Simulation summary

At the r²SCAN level, the (100) facet of BaAu2GaAl (space group I-4m2) (8.9 Å film) shows a vacuum work function of 3.42 eV.
According to r²SCAN+rVV10, the (0001) facet of IrZn2Ge (space group P63/mmc) (8.2 Å film) has an electronic density of states near the Fermi level (within about 0.2 eV) of 0.224 states/eV per atom.